First-principles data

amorphous InGaZnO4 surface bearing 6.9 OH groups per nm², reaction O-H* + Hf(NMe2)4 → O-Hf(NMe2)3* + HNMe2 (first ligand exchange), 1.16 nm² cell by rev-vdW-DF2//r2SCAN+rVV10 (remark: r2SCAN+rVV10 missed its lab check on barriers; a barrierless path may exist; a higher saddle may lie on the way; a lower path may exist; one patch of a glass that a learned potential made) => relative energy of the transition state (zero = separated reactants) -1.13 eV, activation energy of the reverse reaction starting from the adsorbed products 1.09 eV, energetic span of the reaction path, desorption included (largest rise from any state to a later one) 0.81 eV
α-cristobalite SiO2(101) with 4.9 single silanols per nm², band of the Si-O stretch of OH bonded to Si (mixed with the bend of OH bonded to Si; motion of the slab's own bonds; the lower in wavenumber of 2 such; 7 modes per cell), 1.6 nm² cell by DFT-PBEsol (remark: not checked against measurements; rough, from few k-points) => total in-plane IR intensity per cell (both components added) 1100 km/mol
Mo(110) slab with adsorbed atomic F by detailed balance with unit sticking on r2SCAN+rVV10//rev-vdW-DF2 (remark: the same calculation in rev-vdW-DF2 missed its lab check on binding energies) => log₁₀ of the desorption rate coefficient in s⁻¹ at 200 °C -39.7, log₁₀ of the desorption rate coefficient in s⁻¹ at 300 °C -30.3, log₁₀ of the desorption rate coefficient in s⁻¹ at 400 °C -23.6